| Crystal | Space group | Case | Theory | Remark | Mean electron effective mass [electron masses] |
|---|---|---|---|---|---|
| Ti2Pt2GeSi | R3m | - | DFT (LDA) | - | 0.53 |
| Ba4I5Cl3 | Pm | - | DFT (LDA) | - | 0.64 |
| Y₂Bi₂Se₃Te₃ | No. 8 | isolated sheet, number of layers: 1 | DFT (LDA) | - | 0.16 |
| CdH₂O₂ | No. 164 | isolated sheet, 2-layer slab | r²SCAN+rVV10 | - | 0.35 |
| MgCdI₄ | No. 12 | - | r²SCAN+D4 | - | 0.52 |
| Ge₄SSe₃ | No. 6 | - | DFT (LDA) | - | 0.18 |
| Sn₂SiGeO₈ | No. 71 | - | DFT-PBEsol | - | 0.22 |
| W₂MoS₃Se₃ | No. 8 | - | PBE+D3(BJ) | doubtful | 0.55 |
| Cd₂HgZn₂S₅ | No. 160 | - | DFT (LDA) | - | 0.07 |
| Sn₂P₂IBr | No. 8 | - | GLLB-SC | - | 0.37 |
| Bi₂Sb₂S₃Se₃ | No. 8 | - | DFT (LDA) | doubtful: the gap is so narrow that the bands may be inverted | 0.19 |
| Hf4SnGeSi2O16 | P-4m2 | - | DFT-r2SCAN | - | 0.72 |
| GaSc₂InO₆ | No. 146 | - | DFT-PBEsol | - | 0.42 |
| H₁₆As₃PF₄ | No. 8 | - | r²SCAN+D3(BJ)-ATM | - | 0.60 |
| indium(II) telluride | No. 187 | isolated sheet, number of layers: 1 | PBE+D3(BJ) | doubtful | 0.15 |
| YSc₃InN₅ | No. 107 | - | DFT-r2SCAN | - | 0.28 |
| MgZn₃Te₄ | No. 215 | - | DFT-PBE | - | 0.10 |
| MgCd₄SSe₄ | No. 44 | - | PBE+D4 | - | 0.10 |
| YScAl2N4 | I-4m2 | - | DFT (LDA) | doubtful | 0.35 |
| MgPb4SnSe4S2 | P2/m | - | GLLB-SC | - | 0.22 |
| Sc₃GaB₅Al₃N₁₂ | No. 157 | - | DFT-r2SCAN | - | 1.27 |
| RbKNiF6 | F-43m | - | DFT (LDA) | - | 2.30 |
| monoclinic indium(II) selenide | No. 12 | isolated sheet, 4-layer slab | DFT (LDA) | - | 0.29 |
| CdMg₂Zn₂O₅ | No. 8 | - | PBE+D4 | - | 0.22 |